We ran optB88-vdW on MoSi₇Se₈S₇Cl in P1 and found that its density is 3.24 g/cm³ and its energy above competing phases is 129 meV/atom. When Rb₄NaIn₂TaSe₈ in P4₂/nmc is calculated with r2SCAN+rVV10, the density is 4.84 g/cm³, the energy above competing phases is 22 meV/atom and the cohesive energy is 3.67 eV/atom. We ran r2SCANh on Ag₂₃InBAs₇S₃₂ in Cm and found that its density is 4.85 g/cm³ and its energy above competing phases is 19 meV/atom. When Sc₂Zr₃HgB₈Bi in P3m1 is calculated with r2SCAN meta-GGA, the density is 7.31 g/cm³, the cohesive energy is 6.01 eV/atom and the states at Fermi level is 0.197 per eV per atom. When aluminum tantalate in C2/m is calculated with r2SCAN+rVV10, the density is 6.44 g/cm³, the energy above competing phases is 31 meV/atom and the cohesive energy is 7.12 eV/atom. In the lab, AlTaO4 (alumotantite, Pbcn) shows a density of 7.47 g/cm³. When La₃In₂Ga₃O₁₂ in Ia-3d is calculated with r2SCAN meta-GGA, the density is 6.39 g/cm³, the energy above competing phases is -23 meV/atom and the cohesive energy is 5.67 eV/atom. We ran r2SCAN meta-GGA on Li₅Ni₃N₃ in P-62m and found that its density is 3.36 g/cm³, its cohesive energy is 3.70 eV/atom and its states at Fermi level is 0.303 per eV per atom. We ran r2SCAN+rVV10 on Ba₆BiSc(BO₃)₆ in R-3 and found that its density is 5.28 g/cm³, its energy above competing phases is -7 meV/atom and its cohesive energy is 6.42 eV/atom. We ran r2SCAN+rVV10 on Ra3SnSi3Se in Cc and found that its density is 5.85 g/cm³, its energy above competing phases is 15 meV/atom and its cohesive energy is 4.09 eV/atom. When Cd₁₅SnGe₁₆N₃₂ in P1 (treated as non-magnetic) is calculated with r2SCANh, the density is 6.76 g/cm³. We ran r2SCAN meta-GGA on Sm2Zr2O5SeS in C2/m and found that its density is 5.81 g/cm³ and its energy above competing phases is 10 meV/atom. When BaB₂C₂ in P4/mbm is calculated with DFT (PBEsol), the density is 4.69 g/cm³, the energy above competing phases is 67 meV/atom and the states at Fermi level is 0.10 per eV per atom.